{"formula": "reaction Ir(C2H4)* → Ir* + C2H4* on Ir(111) precovered with 3.9 CO per nm²", "case": "supercell area of 1.03 nm²", "xc": "RPBE//rev-vdW-DF2", "remark": "DFT didn't follow the whole path", "transition-state energy relative to the adsorbed reactant [eV]": 1.78, "activation energy of the reverse reaction from the separately adsorbed products [eV]": 0.21}
{"formula": "O vacancy near the interface of SiO2 on Si0.75Ge0.25(001) strained to Si", "case": "0.9 Å into the Si0.75Ge0.25 from interface 1, total charge 0, reaction: Si-Si + H2O → Si-OH + H-Si", "xc": "HSE06", "remark": "one path at one site in one model; not checked against measurements", "relative energy of the initial state (zero: separated neutral site and H2O gas molecule) [eV]": -0.01, "saddle-point energy relative to the neutral site and H2O at infinite separation [eV]": 0.95, "ΔEFS vs. neutral site + H2O(g) [eV]": -0.64}
{"formula": "interstitial oxygen in amorphous indium gallium oxide (In:Ga = 1:1)", "case": "site that forms a peroxide in charge state 0, with one O bonded to Ga at 2.00 Å and In at 2.16 Å and the other to In at 2.22, 2.34 and 2.53 Å", "xc": "DD-PBE0", "remark": "a learned potential made the glass; not checked against measurements, and a related check on crystals missed; one site in one model", "(0/2-) thermodynamic transition level below the conduction band edge [eV]": 1.34, "(0/2-) thermodynamic transition level above the valence band edge [eV]": 2.37}
{"formula": "an isolated pair of neutral Al and Os atoms", "case": "lowest electronic state found", "xc": "scalar-relativistic r2SCAN", "splitting between the two lowest-energy electron configurations found (R = 1.3 Å) [eV]": 0.12, "splitting between the two lowest-energy electron configurations found (R = 1.4 Å) [eV]": 0.04, "splitting between the two lowest-energy electron configurations found (R = 1.5 Å) [eV]": 0.05, "splitting between the two lowest-energy electron configurations found (R = 1.6 Å) [eV]": 0.03, "splitting between the two lowest-energy electron configurations found (R = 1.8 Å) [eV]": 0.23, "splitting between the two lowest-energy electron configurations found (R = 2 Å) [eV]": 0.28}
{"formula": "gas-phase ion-pair formation e⁻ + Zr(OiPr)2 → Zr(OiPr)⁺ + OiPr⁻ + e⁻", "xc": "B2GP-PLYP-D3(BJ)//ωB97X-D3(BJ)", "remark": "not checked against measurements; a ground state's spin is unsure", "thermodynamic threshold (T = 0 K) [eV]": 9.05}
{"formula": "ring-opening reaction of cyclo[CCCCH(O)CH]* to adsorbed CCHCH(O)CC over Ru(10-15)", "xc": "r2SCAN+rVV10//rev-vdW-DF2", "remark": "not checked against measurements", "ΔE_rxn (species adsorbed separately) [eV]": -0.80}
{"formula": "H2(ads) → 2 H(ads) on Cp-covered Rh(111) (2.5 Cp nm⁻²)", "case": "supercell area of 1.57 nm²", "xc": "optB88-vdW//rev-vdW-DF2", "remark": "not checked against measurements; an adsorbed state may be short-lived", "ΔE_rxn (species adsorbed separately) [eV]": -0.65}
{"formula": "gas-phase reaction Al(CH3)3 + SiF(OSiH3)3 → Al(CH3)2F + Si(CH3)(OSiH3)3", "case": "second reactant: a molecular model of a fluoride; surface modeled: silica", "xc": "ωB97M-V//ωB97X-D3(BJ)", "remark": "not checked against measurements", "heat of reaction ΔH at 298 K [kJ/mol]": -54.7, "Gibbs free energy of the products relative to the reactants at 100 °C and 1 bar [kJ/mol]": -54.5, "Gibbs free energy of the products relative to the reactants at 200 °C and 1 bar [kJ/mol]": -55.0, "Gibbs free energy of the products relative to the reactants at 300 °C and 1 bar [kJ/mol]": -55.6, "Gibbs free energy of the products relative to the reactants at 400 °C and 1 bar [kJ/mol]": -56.2}
{"formula": "gaseous tris(acetylacetonato)aluminium (Al(acac)3)", "case": "C atom (bonded to O and 2 C; one of 6 alike), isolated molecule", "xc": "r2SCAN on r2SCAN+rVV10 geometries", "atoms-in-molecules (AIM) charge on C in the ground state [e]": 0.74, "q_Bader(C) with the core hole (hole charge included) [e]": -0.36}
{"formula": "fcc Ir(111) under a thin melt-quenched Ru layer", "case": "layer of 31 atoms per nm², mean of 2 samples, 102 Å² surface cell", "xc": "PBEsol + Boltzmann transport", "remark": "the same calculation in r2SCAN missed its lab check; a learned potential made the layer; so thin a layer can crystallize, which makes the result depend on the cell", "1 - p (0 for a specular surface)": 0.508, "thickness-normalised excess resistivity Δρ·d for one surface of a thick film [μΩ cm nm]": 2.98}
{"formula": "the gas-phase reaction Cu(acac)(SMe2) → Cu(acac) + Me2S", "case": "acac: acetylacetonato", "xc": "PBE0-D3(BJ)", "remark": "this method missed its lab check", "BDE_298 [kJ/mol]": 130.4, "reaction entropy at 298 K and 1 bar [J/(mol K)]": 150}
{"formula": "amorphous InGaZnO4 (cooled at 270 K/ps)", "case": "O atom (bonded to 3 In at 2.06 to 2.13 Å), defect-free, quenched sample 2", "xc": "HSE06 on r2SCAN geometries", "remark": "such values missed their lab check; a learned potential made the glass", "C_Q (e²qQ/h) of ¹⁷O [MHz]": 3.77}
{"formula": "ceria (CeO2)", "sg": "Fm-3m, no. 225", "case": "gallium at the cerium position (GaCe)", "xc": "HSE06", "remark": "not checked against measurements", "maximum stable charge state [e]": 3, "q_min (lowest stable charge state) [e]": -1}
{"formula": "zinc blende GaAs", "case": "oxygen hopping between interstitial positions, path: the lowest for long-range travel, charge 0", "xc": "PBEsol", "Em [eV]": 1.34}
{"formula": "Li2PdAl", "sg": "F-43m, no. 216", "case": "r²SCAN geometry", "xc": "HSE06", "G/A (ballistic) across (001) [×10¹⁵ S/m²]": 0.943, "G/A (ballistic) across (110) [×10¹⁵ S/m²]": 0.896, "G/A (ballistic) across (111) [×10¹⁵ S/m²]": 0.918}
{"formula": "the gas-phase dissociative electron attachment e⁻ + BMe2Cl → BMeCl⁻ + CH3", "xc": "ωB97M-V//ωB97X-D3(BJ)", "remark": "not checked against measurements", "thermodynamic threshold (T = 0 K) [eV]": 3.87}